Computed values

- ordered Mg0.5Zn0.5O (space group P3m1, No. 156), v_Zn^0 center, 36-atom supercell: PBEsol cell spin magnetic moment 2 μB, largest on-site spin moment 0.232 μB
- low kalsilite (AlKSiO4), In_Si center, 1 out of 6: PBEsol cell spin magnetic moment 1 μB, largest on-site spin moment 0.120 μB
- MnSbSe2I (space group C2/m, No. 12), v_Mn^0 center (next to 4 I and 2 Se), 30-atom supercell: PBEsol cell spin magnetic moment 23 μB, largest on-site spin moment 4.022 μB
- ordered Cd0.25Hg0.25Zn0.5S (space group R3m, No. 160), v_Cd^0 center, 32-atom supercell: PBEsol (remark: doubtful: the moment doesn't fit the electron count, so bands are partly filled on this k-mesh) cell spin magnetic moment 0.671 μB, largest on-site spin moment 0.086 μB
- BiSb3S2Te4 (space group Cm, No. 8), Pb_Sb center (site 3 of 3), 1 out of 9: vdW-DF-cx (remark: doubtful) cell spin magnetic moment 0.147 μB, largest on-site spin moment 0.014 μB
- CdBa3F8 (space group Pm, No. 6), K_Ba center (site 1 of 3), 1 out of 6: PBE+D3(BJ) cell spin magnetic moment 0.999 μB, largest on-site spin moment 0.227 μB
- ZnGa2O4 (space group I41/amd), Mn substituting for Zn, 1 in 4: PBE cell spin magnetic moment 5 μB, largest on-site spin moment 4.275 μB
- Li3PS4 (space group I-42m, No. 121), v_Li^0 center (site 2 of 2), 32-atom supercell: r²SCAN+D4 cell spin magnetic moment 0.992 μB, largest on-site spin moment 0.062 μB
- HfZrTi2O8 (space group Pmm2), P substituting for O (site 4 of 8), 1 in 16: PBEsol cell spin magnetic moment 1 μB, largest on-site spin moment 0.335 μB
- C, Li_C center in a sheet, dopant: Li, 3.12%: PBEsol (remark: doubtful: the moment doesn't fit the electron count, so bands are partly filled on this k-mesh) cell spin magnetic moment 1.445 μB, largest on-site spin moment 0.246 μB
- nevskite (BiSe), Se_Bi^0 center (site 3 of 3), 36-atom supercell: SCAN (remark: doubtful) cell spin magnetic moment 0.000 μB, largest on-site spin moment 0.000 μB
- ordered Ge1.5Si1.5N4 (space group R3, No. 146), N_i^0 center, 28-atom supercell: r2SCAN cell spin magnetic moment 1 μB, largest on-site spin moment 0.321 μB
- Ag, Fe_Ag center, dopant: Fe, 12.5%: PBEsol cell spin magnetic moment 3.078 μB, largest on-site spin moment 2.905 μB
- rock-salt SrO, Ag_Sr center, dopant: Ag, 6.25%: WC (remark: doubtful) cell spin magnetic moment 1 μB, largest on-site spin moment 0.226 μB
- BaSb2O6 (space group P-31m, No. 162), v_Sb^0 center, 27-atom supercell: r²SCAN+D3(BJ) cell spin magnetic moment 5 μB, largest on-site spin moment 0.632 μB
- LuSi2NbO8 (space group I-4m2), Ga substituting for Si (site 1 of 2), 1 in 6: PBEsol (remark: doubtful) cell spin magnetic moment 0.598 μB, largest on-site spin moment 0.108 μB